Simulation summary

HSE06 predicts that magnesium in an interstitial position (Mg_i) in In3AlAs4 (P-43m) (ordered alloy) (remark: a further charge may be stable; a lower state may be missing; this method missed its lab check) has a highest stable charge of 2 e and a lowest stable charge of 0.00 e. HSE06 predicts that La,Ti-codoped polar orthorhombic (Pca2_1) HfO2 with La on 12.5% and Ti on 6.25% of the cation sites and compensating vacancies on 3.12% of the O sites (fully relaxed, one Hf26La4Ti2O62 special quasirandom structure (SQS), single-domain, x_1 along the long axis and x_3 along P, with P referenced to fluorite) (remark: not checked against measurements; the polar phase is strongly distorted) has an elastic constant C11 of 232 GPa, an elastic constant C22 of 349 GPa, an elastic constant C33 of 332 GPa, an elastic constant C23 of 126 GPa, an elastic constant C13 of 64 GPa and an elastic constant C12 of 109 GPa. r²SCAN gives a Zn atom (bonded to 4 O; 2.68 Å from the defect) at interstitial H (charge +1; as a hydroxyl; nearest metals Ga at 2.5 Å, In at 2.6 Å, Zn at 2.7 Å, Ga at 2.9 Å and Ga at 3.3 Å) in amorphous In-Ga-Zn oxide (In:Ga:Zn = 1:3:2) (remark: not checked against measurements; a learned potential made the glass; without the cell's charged background, about 0.2 eV higher per unit of positive charge; with the core hole its sign may differ) an initial-state Zn 1s binding-energy shift (relative to its element's mean in the defect-free film) of -0.32 eV and an initial-state Zn 1s binding-energy shift (relative to the same atom without the defect) of 0.15 eV. r2SCAN on r2SCAN+rVV10 geometries gives a surface Ti atom (bonded to 3 O, and to 2 F of the adsorbate; 1.0 Å above the adsorbate-free surface's top heavy atom) beside reacted F2 (split into 2 × F (on Ti)) on TiN(111), with a full layer of O in the places of the next N, and H on one O in three (coverage 1.08 per nm²) (remark: an idealized termination; other products may be lower) a Bader charge of Ti (ground state) of 2.32 e and a Bader charge of Ti (with the core hole, counting its charge) of 1.97 e. HSE06 ΔSCF on r2SCAN+rVV10 geometries gives an S atom (in C12H15HfS; bonded to H and Hf; accepting 2 H bonds from O) of the adsorbed product of the step O-Hf(MeCp)2(OMe)* + H2S → O-Hf(MeCp)2(SH)* + MeOH (earlier: Hf(MeCp)2Me(OMe) binds at O-H and loses Me as CH4) on SiO2(101) (α-cristobalite, single SiOH: 4.9 nm⁻²) (adsorbed at a surface density of 0.61 × 10¹⁴ per cm²) (remark: not checked against measurements; the product may have lower forms) a core-level S 2p3/2 binding-energy shift (relative to S bonded to 2 H in gaseous H2S) of -2.32 eV. PBEsol ΔSCF on r2SCAN+rVV10 geometries gives a surface Al atom (bonded to 5 O, and to N of the adsorbate; 1.9 Å below the adsorbate-free surface's top heavy atom) beside intact adsorbed benzotriazole on a-Al2O3 (7.2 OH/nm²) (adsorbed at a surface density of 0.90 × 10¹⁴ per cm²) (remark: its lab check passed, but had no case like this; one small patch, and a learned potential made the glass; the surface is metastable, as it has a lower form; its calibration, in a metal, may not carry over) a core-level Al 2p3/2 binding energy (from the vacuum level of the adsorbate-free surface, calibrated to one measured line) of 79.43 eV. r2SCAN+rVV10//rev-vdW-DF2 gives SiF3N(CH3)2(ads) → N(CH3)2(ads) + SiF3(ads) on NbSi2(10-12) with Si termination (remark: not checked against measurements) a reaction energy (each species adsorbed separately) of -0.70 eV. B2GP-PLYP-D3(BJ)//ωB97X-D3(BJ) predicts that dissociative ionization of gas-phase GeClBr3 by electron impact to give GeBr3⁺ + Cl + 2e⁻ (remark: not checked against measurements) has a thermochemical threshold energy at 0 K of 11.68 eV. rev-vdW-DF2 predicts that the reaction NiCp(NO)* + H* → Ni(NO)* + CpH* on Ni/Si-terminated NiSi(111) (remark: this method missed its lab check; the path may rise further; a lower path, on which other bonds change too, may exist; only an estimate, as no saddle converged; further bonds break past the saddle) has an activation barrier from the separately adsorbed reactants of 1.77 eV. HISS predicts that Se on O's site in monoclinic HfO2 (P21/c) (on the O site with 3 Hf neighbours at a mean 2.08 Å, net spin 0 μB at charge 0 and 1 μB at charge -1) (remark: such values missed their lab check) has a relaxation energy (charge 0, from the geometry of charge -1) of 1.02 eV, a Huang Rhys factor (charge 0, from the geometry of charge -1) of 27, an effective phonon energy (charge 0, along the 0/-1 configuration coordinate) of 31 meV and an effective phonon energy (charge -1, along the 0/-1 configuration coordinate) of 28 meV. HSE06//r2SCAN+rVV10 predicts that the removal of one surface atom as GeH(g) on H-passivated Si0.5Ge0.5(100)-2×1 (1 H/dimer atom) at an added O coverage of 19.6 atoms nm⁻² (1.23 nm² surface cell) (remark: not checked against measurements; a rebuilt layer, which a real surface needn't reach; an upper bound; one random arrangement of the alloy) has a removal energy (at the easiest site found, with any ligands taken from the surface) of 2.13 eV. r2SCAN+rVV10 predicts that a surface Mo atom (bonded to 10 Mo, and to 3 O of the adsorbate; 0.1 Å below the adsorbate-free surface's top heavy atom) beside intact adsorbed RuO4 on bare Mo(110) (coverage 0.89 per nm²) (remark: partly dissociated, with a bond stretched by over 18%; at best metastable, as a reacted form is lower) has a shortest bond length Mo-Mo of 2.64 Å, a longest bond length Mo-Mo of 3.07 Å, a shortest bond length Mo-O (to the adsorbate) of 2.08 Å and a longest bond length Mo-O (to the adsorbate) of 2.14 Å. r2SCAN-D4//PBE0-D3(BJ) gives the gas-phase reaction SiMe3(NHSiMe3) + H2O → SiMe2(NHSiMe3)(OH) + CH4 a reaction enthalpy at 298 K of -115.8 kJ/mol. optB88-vdW//r2SCAN+rVV10 predicts that the reaction HfCp2Cl2 → C10H9Cl2Hf* + H* (by C-H scission; HfCp2Cl2 = dichlorobis(cyclopentadienyl)hafnium) at a full inhibitor layer of bis(dimethylamino)dimethylsilane (bound by SiMe2(NMe2)2 → SiC6H17N2* + ½ H2; 1.9 per nm²) on clean Ru(0001) (1.57 nm² supercell) (remark: not checked against measurements; an unconfirmed saddle; the inhibitors move aside, over an unknown barrier) has a transition-state energy (relative to the separated reactants) of 0.94 eV, an activation barrier (from the adsorbed state) of 1.75 eV and a shift of the transition-state energy by the inhibitor (inhibited less uninhibited surface, each at its best site) of 2.32 eV. r2SCAN+rVV10 gives the reaction SiHCl3(g) → SiCl3* + H* (dissociative adsorption) at two bonded surface atoms (bare Ge and bare Ge) on otherwise H-passivated Ge(110) surface (1.36 nm² surface cell) a Si-Ge distance at the transition state (a bond that the reaction forms) of 2.92 Å, a H-Ge distance at the transition state (a bond that the reaction forms) of 1.79 Å, a Si-H distance at the transition state (a bond that the reaction breaks) of 1.62 Å and a lower bound on the transition state's imaginary frequency of 136 cm-1. r²SCAN predicts that an In atom (bonded to 6 O at 2.13 to 2.55 Å) in amorphous indium-gallium oxide (2:1 In:Ga) (melt-quench model no. 1, without defects) (remark: such values missed their lab check, which had only other elements; a learned potential made the glass) has a quadrupole coupling C_Q of ¹¹⁵In of 183 MHz and a field-gradient asymmetry η of 0.04. HSE06 on r2SCAN geometries gives a Zn atom (bonded to 3 O and 1 H; to 4 O without the defect; 1.98 Å from the defect) at an O vacancy holding one H (charge +1; as H on metal; the missing O was bonded to 2 Ga and 1 Zn; nearest metals Ga at 1.8 Å, Zn at 2.0 Å, Ga at 2.7 Å, Zn at 3.1 Å and Zn at 3.6 Å) in a-InGaZnO4 at a low density of 5.24 g/cm³ (remark: such values missed their lab check; a learned potential made the glass) a quadrupole coupling C_Q of ⁶⁷Zn of 36.9 MHz. r2SCAN+rVV10 predicts that the reaction O-H* + SiMe2(NMe2)2 → O-SiMe2(NMe2)* + HNMe2 (SiMe2(NMe2)2 = bis(dimethylamino)dimethylsilane) on β-Si3N4(0001) with 6.0 × 10¹⁴ cm⁻² OH and 6.0 × 10¹⁴ cm⁻² NH (1.50 nm² supercell) (remark: not checked against measurements; the slab has a lower form) has a reaction energy (from the separated reactants to the adsorbed products) of -1.96 eV, a reaction energy (from the separated reactants to the separated products) of -1.10 eV and a desorption energy of the gaseous product of 0.86 eV. ωB97M-V//ωB97X-D3(BJ) gives dissociative ionization of gas-phase CHF2CH2 by electron impact to give C2H3F⁺ + F + 2e⁻ (parent molecule: 2,2-difluoroethyl radical) (remark: not checked against measurements) a thermochemical threshold energy at 0 K of 12.36 eV. ωB97X-D3(BJ) predicts that the transition state of the gas-phase reaction MoO2Br2 + Si(OH)(OSiH3)3 → MoO(OSi(OSiH3)3)(OH)Br2 (singlet path; second reactant: a molecular model of a lone silanol; surface modeled: silica) has a H-O distance (breaking bond) of 1.27 Å, a H-O Mayer bond order (breaking bond) of 0.35, a Mo-O distance (forming bond) of 2.11 Å, a Mo-O Mayer bond order (forming bond) of 0.54, a H-O distance (forming bond) of 1.17 Å and a H-O Mayer bond order (forming bond) of 0.53. r2SCAN+rVV10 predicts that the tetragonal polymorph of Hf0.5Zr0.5O2 (P42/nmc) with 12.5% of its cation sites taken by Ga and 12.5% by Nb (stress-free, Hf12Zr12Ga4Nb4O64 SQS supercell, one configuration) (remark: this method missed its lab check; the tetragonal cell is distorted, and is tetragonal only on average) has an energy relative to the polar Pca21 phase of -14.8 meV per formula unit. LDA predicts that rutile TiO2 with 2 Gd for Ti and 1 O vacancy in 12 formula units (lowest arrangement found, stress-free, space group P1, the ideal rutile cell's axes a ≤ b) (remark: not checked against measurements; the rutile cell is partly reconstructed; the rutile cell can't hold a distortion that may lower it; undoped rutile TiO2 comes out much too soft; includes local shifts around the defects) has a mean polar displacement of Ti along a of 0.029 Å, a mean polar displacement of Ti along b of 0.053 Å and a mean polar displacement of Ti along c of 0.040 Å. r2SCAN-D4//ωB97X-D3(BJ) predicts that the pre-reactive complex for the protonolysis reaction TaI5 + N2H4 → Ta(NH2NH)I4 + HI in the gas phase (calculated as a singlet) (remark: not checked against measurements) has an enthalpy at 298 K relative to the separated reactants of -98.9 kJ/mol. r²SCAN predicts that an In atom (with a share of the trapped electrons; neighbours O at 2.10, 2.14, 2.21 and 2.57 Å; nearest metal Ga at 2.67 Å; 1.56 Å from the defect) at an O vacancy holding one H (charge -1; as H on metal; the missing O was bonded to 1 In and 2 Ga; nearest metals Ga at 1.5 Å, In at 1.6 Å, Ga at 2.3 Å, Ga at 3.3 Å and Zn at 3.6 Å) in amorphous In-Ga-Zn oxide (In:Ga:Zn = 1:4:1) (remark: such values missed their lab check, which had only other elements; a learned potential made the glass; metals trap two of the electrons, and in HSE06 such forms are almost never as stable as charge +1) has a quadrupole coupling C_Q of ¹¹⁵In of -292 MHz and a field-gradient asymmetry η of 0.45.